DFT results

Hf2Zr5N7 in No. 12, C2/m order with 33% unlike pairs by PET-OMat-S (machine-learned potential) → energy relative to the C2/m order with 38% unlike pairs 3.202 meV/atom